First-principles data

[rMS-RPBEl] ZrMo2N [Cmmm, #65]: energy of formation = -0.33 eV/atom
[DFT-LDA] Sr3S2Se [P-3m1]: energy of formation = -2.40 eV/atom
[WC] NaAg2InCl6 [R3]: energy of formation = -1.05 eV/atom
[PET-OMAD-S (machine-learned potential)] Rb2TaSI5 [I4mm]: energy of formation = -1.09 eV/atom
[SevenNet-l3i5 (machine-learned potential)] InCuHf [P6_3mc, #186] (remark: doubtful: it relaxed to a cell whose proportions differ from the given one's by over 8%): energy of formation = -0.16 eV/atom
[GGA-PBEsol] ZnMg2SeTe2 [I-4m2, #119]: energy of formation = -0.79 eV/atom
[HSE] Ru3Ti [P6_3/mmc, #194] (remark: doubtful: it includes the strain energy of another functional's geometry): energy of formation = -0.24 eV/atom
[r²SCAN] CuZnHgBO4 [I-4]: energy of formation = -1.30 eV/atom
[DFT-LDA] TiBC [P63/mmc]: energy of formation = -0.63 eV/atom
[DFT-LDA] W2Co [I4/mcm] (remark: doubtful: it includes the strain energy of another functional's geometry): energy of formation = -0.04 eV/atom
[DFT-LDA] TaAu3Se2Te2 [Cmm2, #35]: energy of formation = -0.21 eV/atom
[r²SCAN] BaCd2Ge2 [I4/mmm]: energy of formation = -0.41 eV/atom
[MACE-MPA-0 (machine-learned potential)] CsB2NbO6 [R-3m]: energy of formation = -2.62 eV/atom
[HSE] K2RbFrOBr2 [I4mm, #107]: energy of formation = -1.53 eV/atom
[HSE] AlSnInSc [Pmmm, #47]: energy of formation = -0.32 eV/atom
[GGA-PBEsol] AlGaCu [I4mm, #107]: energy of formation = -0.06 eV/atom